Calculated properties

1. Ge₂IrY in Cmcm, pressurized to 3 GPa: DFT-HSE06 average volume per atom 18.9 Å3/atom